r²SCAN+rVV10 predicts that Bi2Ge3S6 (R3m) has a formation energy from the elements of -0.24 eV/atom. r²SCAN predicts that Sc6AgGa2 (P4_2/mnm) has a formation energy from the elements of -0.33 eV/atom. r²SCAN+rVV10 gives K3PuP2S8 (P2_1/c) a formation energy from the elements of -1.20 eV/atom. r²SCAN predicts that Ba6AuZn2N (P2_1/c) has a formation energy from the elements of -0.36 eV/atom. r²SCAN+rVV10 predicts that C8H16Cl3N4S2Sb (P-1) has a formation energy from the elements of -0.29 eV/atom. r²SCAN gives ZrIr4Zn2Ga (P4/mmm) a formation energy from the elements of -0.59 eV/atom. r²SCAN+rVV10 predicts that C16H16S2 (P2_1/c) has a formation energy from the elements of 0.00 eV/atom. r²SCAN gives NaLi2Sb3S6 (C2/m) a formation energy from the elements of -0.73 eV/atom. r²SCAN+rVV10 gives C12H11ClN4O2Pd (C2/m) a formation energy from the elements of -0.08 eV/atom. r²SCAN predicts that Ca2ScTcO6 (P2_1/c) has a formation energy from the elements of -2.92 eV/atom. r²SCAN gives Sc3Zn7Ga2 (R-3m) a formation energy from the elements of -0.33 eV/atom. r²SCAN+rVV10 predicts that La3SnS6 (Cmc2_1) has a formation energy from the elements of -1.98 eV/atom. r²SCAN predicts that BiSbTeO6 (P-31c) has a formation energy from the elements of -1.19 eV/atom. r²SCAN+rVV10 gives CdBi2 (C2/m) a formation energy from the elements of 0.09 eV/atom. r²SCAN predicts that Li3Sr2US6 (C2/m) has a formation energy from the elements of -1.87 eV/atom. r²SCAN predicts that Pa(SO4)2I (P-3m1) has a formation energy from the elements of -1.83 eV/atom. r²SCAN gives Y3Ni2 (Cmmm) a formation energy from the elements of -0.28 eV/atom. r²SCAN gives Nb3Mo2Ru (Cmmm) a formation energy from the elements of -0.23 eV/atom. r²SCAN predicts that TiNi6In (P-6m2) has a formation energy from the elements of -0.20 eV/atom. r²SCAN predicts that Fr3Be2F8 (R-3m) has a formation energy from the elements of -3.00 eV/atom. r²SCAN predicts that RbZn4As2P (P4/mmm) has a formation energy from the elements of -0.40 eV/atom. r²SCAN+rVV10 predicts that PdS6I2 (P-1) has a formation energy from the elements of -0.07 eV/atom. r²SCAN gives HfMnGa (Amm2) a formation energy from the elements of -0.39 eV/atom. r²SCAN+rVV10 predicts that C4H8N2O2S (P-1) has a formation energy from the elements of -0.16 eV/atom. r²SCAN gives PaOsPO (P4/nmm) a formation energy from the elements of -2.01 eV/atom. r²SCAN gives Pd2AuSi4 (R-3m) a formation energy from the elements of -0.14 eV/atom. r²SCAN predicts that La3In4 (Immm) has a formation energy from the elements of -0.64 eV/atom. r²SCAN+rVV10 gives Ba2SbO2SI (P2_1/m) a formation energy from the elements of -2.22 eV/atom. r²SCAN+rVV10 gives C11H13CuNO6 (P21) a formation energy from the elements of -0.45 eV/atom. r²SCAN predicts that ScMg2Ag2 (Cmmm) has a formation energy from the elements of -0.14 eV/atom. r²SCAN predicts that Fe2MoSi (P4/mmm) has a formation energy from the elements of -0.06 eV/atom. r²SCAN predicts that YNiIn4 (Cmcm) has a formation energy from the elements of -0.41 eV/atom.